With HSE06 with spin-orbit coupling where it matters, at 300 K, we obtain for AlAgSiSe4 (space group I-4, no. 82) a hole density-of-states effective mass (HSE06) of 3.38 m0.